First-principles data

diamond cubic Si, tellurium-oxygen pair (Te_Si–O_i), N↑ − N↓ equivalent to 0 μB at q = +2 and 1 μB at q = +1; DD-r2SCAN (remark: such values missed their lab check); vertical emission energy if radiative (electron capture at charge +2): 0.40 eV; vertical photoionization energy (electron release from charge +1): 0.48 eV; vertical emission energy if radiative (hole capture at charge +1): 0.67 eV; vertical photoionization energy (hole release from charge +2): 0.75 eV
HfZrO4 in Pc, Sc on Hf's site next to a vacancy of O, on the O site with 2 Hf + 1 Zr neighbours at a mean 2.11 Å, net spin 1 μB at charge 0 and 0 μB at charge -1, in a metastable form at charge -1; HISS (remark: such values missed their lab check); vertical emission energy if radiative (electron capture at charge 0): 0.43 eV; vertical photoionization energy (electron release from charge -1): 2.33 eV
wurtzite AlN in P63mc, Sb on N's site, net spin 3 μB at charge +3 and 2 μB at charge +2; HSE06 (remark: the spin is unsure; such energies were too low in their lab check); vertical emission energy if radiative (electron capture at charge +3): 4.03 eV; vertical photoionization energy (electron release from charge +2): 5.37 eV; vertical emission energy if radiative (hole capture at charge +2): 0.22 eV; vertical photoionization energy (hole release from charge +3): 1.56 eV
wurtzite GaN in P6_3mc, no. 186, fluorine-hydrogen pair (F_i–H_i), total magnetic moment 1 μB for q = +1 and 0 μB for q = 0, metastable configuration at q = 0; r2SCAN (remark: the same atoms are lower as another defect; one charge would lose its carrier to a band; such energies were too low in their lab check); vertical emission energy if radiative (electron capture at charge +1): 0.49 eV; vertical photoionization energy (hole release from charge +1): 1.88 eV
alpha-quartz SiO2 in P3_221, no. 154, carbon-potassium pair (C_O–K_i), total magnetic moment 1 μB for q = +2 and 2 μB for q = +1, metastable configuration at q = +1; r2SCAN (remark: it has rearranged away from the named sites; a lower electronic state was found; such energies were too low in their lab check); vertical emission energy if radiative (electron capture at charge +2): 1.41 eV; vertical photoionization energy (hole release from charge +2): 5.19 eV
monoclinic HfO2 in P21/c, vacancy of Hf next to a vacancy of O, on the O site with 3 Hf neighbours at a mean 2.08 Å, net spin 1 μB at charge +1 and 0 μB at charge 0; HISS (remark: such values missed their lab check); vertical emission energy if radiative (electron capture at charge +1): 2.89 eV; vertical photoionization energy (electron release from charge 0): 6.38 eV
α-Al2O3 in R-3c, no. 167, niobium substitutional on aluminum (Nb_Al), N↑ − N↓ equivalent to 0 μB at q = +2 and 1 μB at q = +1; DD-r2SCAN (remark: such values missed their lab check); vertical emission energy if radiative (electron capture at charge +2): 4.42 eV; vertical photoionization energy (electron release from charge +1): 7.03 eV; vertical emission energy if radiative (hole capture at charge +1): 3.12 eV; vertical photoionization energy (hole release from charge +2): 5.73 eV
cubic Y2O3, titanium substitutional on yttrium (Ti_Y), Y site type: 6 × O at mean 2.28 Å, spin polarization 1 μB at q = +2 and 0 μB at q = +1, metastable minimum used for q = +1; DD-r2SCAN (remark: such values missed their lab check); vertical emission energy if radiative (electron capture at charge +2): 4.20 eV
β-Si3N4 in P63/m, Tc on Si's site, net spin 0 μB at charge -1 and 1 μB at charge -2; HSE06 (remark: such energies were too low in their lab check); vertical emission energy if radiative (electron capture at charge -1): 0.29 eV; vertical photoionization energy (electron release from charge -2): 1.98 eV; vertical emission energy if radiative (hole capture at charge -2): 3.78 eV; vertical photoionization energy (hole release from charge -1): 5.48 eV
rutile SnO2, gold substitutional on tin (Au_Sn), N↑ − N↓ equivalent to 0 μB at q = +1 and 1 μB at q = 0; HISS (remark: such values missed their lab check); vertical emission energy if radiative (electron capture at charge +1): 0.39 eV; vertical photoionization energy (electron release from charge 0): 2.99 eV; vertical emission energy if radiative (hole capture at charge 0): 1.06 eV; vertical photoionization energy (hole release from charge +1): 3.66 eV
monoclinic ZrO2, interstitial nitrogen (N_i), N↑ − N↓ equivalent to 1 μB at q = +2 and 0 μB at q = +1; DD-r2SCAN (remark: the host also self-traps holes; such values missed their lab check); vertical emission energy if radiative (hole capture at charge +1): 0.69 eV; vertical photoionization energy (hole release from charge +2): 4.62 eV
monoclinic Ga2O3, vanadium substitutional on gallium, Ga site with 6 O ligands, mean bond length 2.00 Å, net spin moment 1 μB when the charge is +1 and 2 μB when it is 0; DD-r2SCAN (remark: such values missed their lab check); vertical emission energy if radiative (electron capture at charge +1): 1.76 eV; vertical photoionization energy (electron release from charge 0): 3.90 eV